- SiO2(101) surface in the α-cristobalite phase with a silanol number of 4.9 OH/nm² (single silanols), etch step (*O)3SiF + HCOOH(g) → (*O)2SiF(OCHO) + *OH (HCOOH breaking the Si-O back bond), cell area 1.63 nm²: transition-state theory on RPBE//r2SCAN+rVV10 (remark: r2SCAN+rVV10 missed its lab check on barriers) decadic logarithm of the barrier-crossing frequency per vacant site in s⁻¹ from the gas at 1 Torr and 25 °C -25.1, decadic logarithm of the barrier-crossing frequency per vacant site in s⁻¹ from the gas at 1 Torr and 250 °C -13.8, decadic logarithm of the barrier-crossing frequency per vacant site in s⁻¹ from the gas at 1 Torr and 600 °C -7.6, log10 of the elementary-step rate constant in s⁻¹ from the adsorbed state at T = 25 °C -15.8
- Si(110), with one H on each top Si atom, etch step (*Si)(*SiH)SiCl2 + HCl(g) → (*SiH)SiCl3 + *SiH (HCl breaking the Si-Si back bond; once the site has reacted with 1 HCl), 1.25 nm² cell: transition-state theory on rev-vdW-DF2//r2SCAN+rVV10 (remark: r2SCAN+rVV10 missed its lab check on barriers) decadic logarithm of the barrier-crossing frequency per vacant site in s⁻¹ from the gas at 1 Torr and 25 °C -18.6, decadic logarithm of the barrier-crossing frequency per vacant site in s⁻¹ from the gas at 1 Torr and 250 °C -9.4, decadic logarithm of the barrier-crossing frequency per vacant site in s⁻¹ from the gas at 1 Torr and 600 °C -4.4, log10 of the elementary-step rate constant in s⁻¹ from the adsorbed state at T = 25 °C -13.2, log10 of the elementary-step rate constant in s⁻¹ from the adsorbed state at T = 250 °C -2.5
- H-covered Si(001)-2×1, reaction Ge2H6(g) + H* → GeH3* + GeH4(g) (exchange with a surface group; the molecule's Ge atom gives one of its own H atoms to the leaving group, and takes the surface's) at a surface Ge atom next to Si, 2.36 nm² cell: transition-state theory on rev-vdW-DF2//r2SCAN+rVV10 (remark: not checked against measurements) log10 of the number of barrier crossings per second per free site from the gas at 1 Torr, 400 °C -5.2, log10 of the number of barrier crossings per second per free site from the gas at 1 Torr, 600 °C -3.2, log10 of the number of barrier crossings per second per free site from the gas at 1 Torr, 800 °C -1.9, log10 of the number of barrier crossings per second per free site from the gas at 1 Torr, 1000 °C -1.0, log10 k_ads→TS (k in s⁻¹) at 400 °C 3.5, log10 k_ads→TS (k in s⁻¹) at 600 °C 5.9